Q: What does DFT (PBE) give for hexagonal ZnSe?
A: The calculated density is 5.083 g/cm³, the ⟨d$_{NN}$⟩ is 2.482 angstrom, the a-axis length is 4.048 angstrom, the c lattice constant is 6.646 angstrom and the ⟨d$_{NN}$⟩ (Zn site, 4-fold coordination) is 2.483 angstrom.
Experimentally, it has a density of 5.26 g/cm³ (wurtzite, 300 K) and a = 4.01, c = 6.54 Å (wurtzite).